DFT results

## zincospiroffite (Zn2Te3O8)
HSE results
theoretical E_g^dir: 4.83 eV
mass per unit volume: 5.41 g/cm^3
signed distance to the hull of all other phases (positive above): -11 meV per atom

## BiAuO2 in C2/c
r²SCAN results
theoretical E_g^dir: 1.89 eV

## CaY2O4 in #227
HSE results
theoretical E_g^dir: 5.93 eV

## ordered In0.5Al0.5BO3 in #148
HSE results
theoretical E_g^dir: 6.10 eV
theoretical E_g (with SOC): 6.04 eV
mass per unit volume: 4.73 g/cm^3
signed distance to the hull of all other phases (positive above): 7 meV per atom

## HgAu3I3 in #12
HSE results
theoretical E_g^dir: 1.21 eV

## ordered Hg0.2Cd0.8S in #160
HSE results
theoretical E_g^dir: 1.51 eV

## CsK2Sc(PO4)2 in P-3m1
HSE results
theoretical E_g^dir: 6.28 eV
theoretical E_g (with SOC): 6.14 eV

## Zn4In2O7 in #194
HSE results
theoretical E_g^dir: 2.27 eV